Computed values

* wurtzite aluminum nitride (No. 186), titanium–magnesium complex (TiAl–MgAl), charge -1, spin 1/2, about Cs symmetry, nucleus: Al with 4 N at 1.87 to 1.91 Å, 3.18 Å from the atom with the most spin, mean of 2 alike: PBEsol on HSE06 geometries e²qQ/h of ²⁷Al -2.63 MHz, N↑ − N↓ in the atom's Voronoi cell 0.011 electrons
* theta-Al2O3 (C2/m), vacancy of Al next to interstitial H, charge 0, spin 1, on the Al site with 4 O at a mean 1.77 Å, about C1 symmetry, nucleus: Al with 6 O at 1.81 to 1.97 Å, part of the defect, 3.53 Å from the atom with the most spin: r2SCAN on HSE06 geometries e²qQ/h of ²⁷Al 5.52 MHz, N↑ − N↓ in the atom's Voronoi cell -0.008 electrons